Computed values

formula & symmetry & functional & DOS at EF [per eV per atom] \\
\hline
Pd2Ag5 & #15 & r2SCAN meta-GGA & 0.27 \\